At the r2SCAN-L level, ScPd₆In₂ in #189 shows a density of states within about 0.2 eV of the Fermi level of 0.409 states/eV per atom.